Simulation summary

1. Mn2AuS3 [Ibam]: r²SCAN volume 21.6 Å^3/atom